Calculated properties

When S_O in monoclinic zirconium oxide (charge +1, spin 1/2, on the O site with 3 Zr at a mean 2.09 Å, about C1 symmetry, nucleus: S with 2 O at 2.34 to 2.60 Å and 4 Zr at 2.45 to 2.94 Å, part of the defect and with the most spin) is calculated with DD-PBE0 on HSE06 geometries (remark: this charge is never the stable one; the isotropic part lacks core polarization), the A_iso(³³S) is 24.8 MHz and the ³³S axial hyperfine coupling constant b (where A∥ = a + 2b) is 58.0 MHz.
When a single Ti adatom at a B step (with a triangular microfacet) of Pt(111) is calculated with r²SCAN+rVV10 (remark: the adatom is metastable, as it's lower once it enters or rearranges the surface; the slab's magnetism may be an artefact), the step-foot site energy referenced to the terrace is -0.859 eV.